Calculated properties

orthorhombic Li₃CoO₄ in Cmmm, on the lattice of Li3IrO4
functional: r2SCAN
average nearest-neighbour interatomic distance: 1.931 Å
average distance from the Co site to its 6 nearest neighbors: 1.910 Å

GeTe2 in Pbcn
functional: LDA
remark: without LO-TO splitting
highest optical phonon frequency at Γ: 157 cm-1

trigonal ordered Mg₂Sn₀.₅Si₀.₅O₄ in P3m1
functional: PBEsol
n_avg (long-wavelength limit, mean over directions): 1.812
refractive index difference ne − no: 0.066

orthorhombic Mo₂SiP in Pmn2₁
functional: HSE06
density of states within about 0.2 eV of the Fermi energy: 0.452 states/eV per atom

trigonal Sr₂SnSe₃ in P3̄m1
functional: PBEsol
formation energy from the elements: -1.5 eV atom⁻¹

Pb3SnS4 in Amm2
functional: r2SCAN
calculated band gap: 1.0 eV

trigonal KSrBiI₆ in P312
functional: WC
stiffness matrix element C33: 9.52 GPa
stiffness matrix element C44: 2.88 GPa
VRH Poisson's ratio: 0.363
speed of sound (longitudinal, polycrystalline): 1.745 km/s
polycrystalline shear wave velocity: 0.809 km/s
θD from elastic constants: 74.98 K

rhombohedral Ce₂TeH₄ in R3̄m
functional: optB86b-vdW+SOC
density of states within about 0.2 eV of the Fermi energy: 1.986 states/eV per atom
maximum site-projected spin moment: 0.861 Bohr magnetons
maximum absolute local orbital moment: 0.758 Bohr magnetons